Computed values

crystal & space group & functional & result \\
\hline
zinc-blende MgSe & - & r2SCAN meta-GGA & surface energy of the most stable (001) termination 0.864 J/m^2 \\
YZrSn & I4/mmm & GGA-PBEsol & compression modulus 81 GPa \\
BaCoTeO$_6$ & P312, no. 149 & r2SCANh & mean atomic volume 14.2 Å³/atom \\
α-BiFeO$_3$ & - & HSE06 hybrid DFT & theoretical smallest direct gap 3.48 eV \\